First-principles data

PtGeTe (space group Pmn21)
functional: WC
formation energy from the elements: -0.47 eV atom⁻¹

BaCaCdAg (space group No. 38)
functional: HSE06
remark: doubtful: it includes the strain energy of another functional's geometry
formation energy from the elements: -0.25 eV atom⁻¹

Pt10SnGe (space group No. 2)
functional: r2SCAN
formation energy from the elements: -0.16 eV atom⁻¹

SnZnTe2 (space group No. 160)
functional: r2SCAN+rVV10
formation energy from the elements: -0.29 eV atom⁻¹

Pt6MgAl (space group Fm-3m)
functional: PBEsol
formation energy from the elements: -0.64 eV atom⁻¹

TiZrW2Si2 (space group No. 107)
functional: r2SCAN
formation energy from the elements: -0.50 eV atom⁻¹

SrY2Te4 (space group P2/m)
functional: r2SCAN
formation energy from the elements: -1.80 eV atom⁻¹

Zr4CuGa (space group No. 97)
functional: SCAN
remark: doubtful: it includes the strain energy of another functional's geometry
formation energy from the elements: -0.36 eV atom⁻¹

Ag2LuBiTe4 (space group No. 10)
functional: PBEsol
formation energy from the elements: -0.43 eV atom⁻¹

Ag5Al (space group No. 189)
functional: LDA+SOC
remark: doubtful: it includes the strain energy of another functional's geometry
formation energy from the elements: -0.06 eV atom⁻¹

Ru3Ni2Al5 (space group No. 10)
functional: PBEsol
formation energy from the elements: -0.70 eV atom⁻¹

ScGe2SbS5 (space group Cm)
functional: RPA@r2SCAN
formation energy from the elements: -0.77 eV atom⁻¹

Nb3CN2 (space group No. 139)
functional: PBEsol
formation energy from the elements: -1.03 eV atom⁻¹

SbNO (space group No. 145)
functional: MACE-MPA-0 (machine-learned potential)
formation energy from the elements: -0.08 eV atom⁻¹

InAlBSb3 (space group No. 31)
functional: optB88-vdW
remark: doubtful: it includes the strain energy of another functional's geometry
formation energy from the elements: 0.15 eV atom⁻¹

YPd5Sn (space group No. 123)
functional: PBEsol
formation energy from the elements: -0.70 eV atom⁻¹

Ga2Al3PN4 (space group No. 160)
functional: HSE06
formation energy from the elements: -0.75 eV atom⁻¹

Hf3C2 (space group No. 164)
functional: r2SCAN
formation energy from the elements: -0.92 eV atom⁻¹

TlSbS3 (space group No. 36)
functional: r2SCAN+D3(BJ)
formation energy from the elements: -0.28 eV atom⁻¹

TaAuAl (space group No. 189)
functional: r2SCAN+rVV10
formation energy from the elements: -0.10 eV atom⁻¹

GaSnIO6 (space group No. 149)
functional: r2SCAN
formation energy from the elements: -1.02 eV atom⁻¹

ScAsS3 (space group No. 161)
functional: r2SCAN
formation energy from the elements: -1.13 eV atom⁻¹

VGaF3 (space group No. 221)
functional: PBEsol
formation energy from the elements: -1.99 eV atom⁻¹

SnTe3 (space group No. 123)
functional: r2SCAN
formation energy from the elements: -0.06 eV atom⁻¹

BaScB2O6 (space group No. 148)
functional: SevenNet-0 (machine-learned potential)
formation energy from the elements: -2.77 eV atom⁻¹

Ta2CN (space group P3m1)
functional: MACE-MPA-0 (machine-learned potential)
formation energy from the elements: -0.46 eV atom⁻¹

W5Cr (space group No. 123)
functional: PET-OMat-S (machine-learned potential)
formation energy from the elements: 0.04 eV atom⁻¹

InSbV2O8 (space group No. 3)
functional: LDA
formation energy from the elements: -2.03 eV atom⁻¹

Ir4In4AlB (space group No. 12)
functional: LDA
formation energy from the elements: -0.33 eV atom⁻¹

Ti2VC3 (space group No. 123)
functional: OFR2
remark: doubtful: it includes the strain energy of another functional's geometry
formation energy from the elements: -0.89 eV atom⁻¹

V2CuC (space group No. 160)
functional: r2SCAN
formation energy from the elements: -0.27 eV atom⁻¹

MgCdHg2Te4 (space group No. 8)
functional: PBEsol+D3
remark: doubtful: it includes the strain energy of another functional's geometry
formation energy from the elements: -0.31 eV atom⁻¹